magnesium chloride (0001)/silver aluminum sulfide (110) heterointerface / r2SCAN+rVV10 with HSE06 band edges / hole barrier from the film into the substrate -2.08 eV / electron barrier from the substrate into the film 1.73 eV
Fm-3m SrO(100) on I-42d CuBS2(101) / r2SCAN+rVV10 with HSE06 band edges / hole barrier from the film into the substrate -1.02 eV / electron barrier from the substrate into the film 1.02 eV
P-3m1 MgCl2(0001) on I41/amd TiO2(101) / r2SCAN+rVV10 with HSE06 band edges / hole barrier from the film into the substrate -0.479 eV / electron barrier from the substrate into the film 2.93 eV
hexagonal boron nitride (0001)/cesium auride (110) heterointerface / r2SCAN+rVV10 with HSE06 band edges / hole barrier from the film into the substrate -3.13 eV / electron barrier from the substrate into the film 1.32 eV